DFT (PBEsol) predicts that chalcopyrite NaPN2 in I-42d has a heat of formation of -0.75 eV atom⁻¹. DFT (r2SCAN) gives Ti4MoIr3 in I4/mmm a heat of formation of -0.87 eV atom⁻¹. DFT (r2SCAN) gives CaRu2Sb2 in I4/mmm a heat of formation of -0.45 eV atom⁻¹. Experimentally, SiP (Cmc21) has a formation enthalpy of -61.9 kJ/mol (298 K). RPA@r²SCAN gives SiP in P-3m1 a heat of formation of -0.17 eV atom⁻¹. GAM gives Ba2InO3Br in P4/nmm (remark: doubtful: it includes the strain energy of another functional's geometry) a heat of formation of -1.99 eV atom⁻¹. DFT (PBEsol) predicts that Tl2PtF6 in Fm-3m has a heat of formation of -1.62 eV atom⁻¹. DFT (r2SCAN) gives Ti3AlN4 in Pm-3m a heat of formation of -1.73 eV atom⁻¹. r²SCAN+SOC gives Sr2Y2AgAuSe6 in Amm2 a heat of formation of -1.72 eV atom⁻¹. hybrid DFT (HSE06) predicts that MoRuNi2 in I4/mmm has a heat of formation of 0.12 eV atom⁻¹. DFT (PBEsol) gives B4P2NSb in P-4m2 a heat of formation of 0.06 eV atom⁻¹. SevenNet-0 (machine-learned potential) gives ZnSiF6 in Fm-3m a heat of formation of -2.79 eV atom⁻¹. DFT (r2SCAN) predicts that TiW2Pt2Al3 in P4mm has a heat of formation of -0.45 eV atom⁻¹.